Calculated properties

Task: estimate the r2SCAN meta-GGA result for monoclinic InSbO4 (indium antimonate) (P2_1/c) (ISPIN = 1).
Answer: formation energy from the elements -1.71 eV per atom

Q: What does r2SCAN meta-GGA give for monoclinic BaZnSb2O5 (C2/c)?
A: The formation energy from the elements is -1.87 eV per atom.

Task: estimate the r2SCAN meta-GGA result for tetragonal LiHoCdP2 (I-4m2).
Answer: formation energy from the elements -0.75 eV per atom

Q: What does HSE06 hybrid DFT give for MnInGaAlO6 (P3m1)?
A: The formation energy from the elements is -2.07 eV per atom.

Q: What does r2SCAN meta-GGA give for orthorhombic Y3MgSn2 (Immm)?
A: The formation energy from the elements is -0.71 eV per atom.

Q: What does r2SCAN meta-GGA give for trigonal LiCaNdF6 (P3)?
A: The formation energy from the elements is -4.07 eV per atom.

Q: What does r2SCAN+rVV10 give for tetragonal TlFeTe2 (I-4m2)?
A: The formation energy from the elements is -0.14 eV per atom.

Q: What does r2SCAN+U give for monoclinic CuCrTiO4 (Cm)?
A: The formation energy from the elements is -2.37 eV per atom.

Q: What does r2SCAN meta-GGA give for monoclinic TaSb2 (tantalum diantimonide) (C2/m)?
A: The formation energy from the elements is -0.18 eV per atom.

Task: estimate the r2SCAN+rVV10 result for monoclinic Sc2Pd5Bi3 (Cm).
Answer: formation energy from the elements -0.57 eV per atom

Q: What does r2SCAN meta-GGA give for NaSmAu5Al6 (I4mm)?
A: The formation energy from the elements is -0.56 eV per atom.

Q: What does r2SCAN+U give for VO2 (Pmn21)?
A: The formation energy from the elements is -2.46 eV per atom.
In experiments on VO2 (P21/c), the formation enthalpy is -172 kcal/mol (298 K).

Q: What does r2SCAN meta-GGA give for trigonal MgSc3GeN5 (P3m1)?
A: The formation energy from the elements is -1.48 eV per atom.

Q: What does r2SCAN meta-GGA give for hexagonal Sc2BiTe (P-6m2)?
A: The formation energy from the elements is -1.11 eV per atom.

Q: What does r2SCANh give for CsAgF6 (R-3)?
A: The formation energy from the elements is -1.48 eV per atom.

Task: estimate the r2SCAN meta-GGA result for D88 pentavanadium trisilicide.
Answer: formation energy from the elements -0.58 eV per atom
Experimentally, V5Si3 (I4/mcm) has a formation enthalpy of -395 kJ/mol.

Task: estimate the SCAN result for orthorhombic SiI2F2 (Fmm2).
Answer: formation energy from the elements -1.83 eV per atom

Task: estimate the r2SCAN+rVV10 result for orthorhombic CoBr2 (cobalt bromide) (Pnnm).
Answer: formation energy from the elements -0.57 eV per atom
Experiment gives CoBr2 (P-3m1) a formation enthalpy of -221 kJ/mol, or -0.7635 eV/atom (298 K).

Q: What does r2SCAN+rVV10 give for monoclinic CrRuO5 (P2_1/c)?
A: The formation energy from the elements is -1.43 eV per atom.

Q: What does r2SCAN meta-GGA give for monoclinic Zr2Nb2C3 (C2/m)?
A: The formation energy from the elements is -0.84 eV per atom.

Task: estimate the r2SCAN meta-GGA result for orthorhombic NiInGe (Pbcm).
Answer: formation energy from the elements -0.09 eV per atom

Q: What does r2SCAN+U give for SrLa2CoO6 (Pna21)?
A: The formation energy from the elements is -2.85 eV per atom.

Q: What does r2SCAN+rVV10 give for TiRuTeO7 (P212121)?
A: The formation energy from the elements is -1.78 eV per atom.

Task: estimate the r2SCAN meta-GGA result for monoclinic LaIn3O6 (P2_1/c).
Answer: formation energy from the elements -2.30 eV per atom

Task: estimate the r2SCAN meta-GGA result for monoclinic Ca2La2O5 (P2_1/c).
Answer: formation energy from the elements -3.42 eV per atom

Task: estimate the r2SCAN meta-GGA result for orthorhombic Ca3ScAlSb4 (Pnma).
Answer: formation energy from the elements -1.01 eV per atom

Task: estimate the r2SCAN+rVV10 result for CuNi4Se5 (I4/mmm).
Answer: formation energy from the elements -0.22 eV per atom

Task: estimate the r2SCAN+rVV10 result for trigonal In13P11S3 (P3).
Answer: formation energy from the elements -0.40 eV per atom

Task: estimate the r2SCAN+rVV10 result for orthorhombic MnIn2Te3Se (Pmm2).
Answer: formation energy from the elements -0.49 eV per atom

Q: What does r2SCAN+rVV10 give for monoclinic AuRhGe2S6 (Pc)?
A: The formation energy from the elements is -0.41 eV per atom.

Task: estimate the r2SCAN meta-GGA result for Hf3Fe3Ga2Ge (P-62m).
Answer: formation energy from the elements -0.40 eV per atom

Task: estimate the r2SCAN meta-GGA result for tetragonal ordered Rb0.5Na0.5NO3 (I-42d).
Answer: formation energy from the elements -0.97 eV per atom